First-principles data

Hg3ZnS4 [P-43m]; r²SCAN+rVV10; net magnetic moment μ 0.0 μB/atom
ScHf$_{2}$N$_{3}$ [P6$_{3}$mc, #186]; DFT-r2SCAN; net magnetic moment μ 0.0 μB/atom
LaGaGeO5 [C2/c]; DFT-r2SCAN; net magnetic moment μ 0.0 μB/atom
LaScSe$_{3}$ [Pnma, #62]; r²SCAN, at 300 K with vibrations; vibrationally corrected r²SCAN volume at 300 K 26.24 Å³/atom